Simulation summary

Crystal & Space group & Theory & Result \\
\hline
YNiRh2B (yttrium nickel rhodium boride) & P4/mmm & r2SCAN & Drude plasma energy ħΩ_p 1.97 eV; rms Fermi velocity ⟨v_F²⟩^(1/2) 6.28 ×10⁵ m/s; bulk resistivity × electron mean free path 83.0 ×10⁻¹⁶ Ω m²; ħω_p,min 1.49 eV; largest principal plasma frequency 2.18 eV; product of bulk resistivity and mean free path (ρ0λ) along the optimal axis 69.6 ×10⁻¹⁶ Ω m² \\
SmPtGe (samarium platinum germanide) & Pnma & r2SCAN & electric field gradient Vzz at Ge 6.74 ×10²¹ V/m²; Ge-site field-gradient asymmetry parameter 0.07; modulus of the germanium nuclear quadrupole coupling e²Qq/h 31.9 MHz; highest Ge NQR frequency 5.32 MHz \\
Rh5Mg2GeB2 & P4/mbm & r2SCAN & resistivity × MFP, worst axis 36.6 ×10⁻¹⁶ Ω m² \\
CsAu3Te2 & P-3m1 & r²SCAN+rVV10 & effective hole mass parallel to the ab plane 1.3 mₑ; effective hole mass along the crystallographic c axis 0.87 mₑ \\